| crystal | space group | system | theory | remark | configurational energy (Immm ordering taken as zero) [meV/atom] |
|---|---|---|---|---|---|
| Al3P2As | C2/m | C2/m order | HSE06 | doubtful: it includes the strain energy of another functional's geometry | 0.555 |